First-principles data

PET-MAD-S 1.6 (machine-learned potential) predicts that Rb2LiAlF6 (Fm-3m, cubic) has an atomic volume of 13.2 Å^3/atom.
HSE06 predicts that MgAgSe2O6 (C2/m, monoclinic) has an atomic volume of 15.0 Å^3/atom.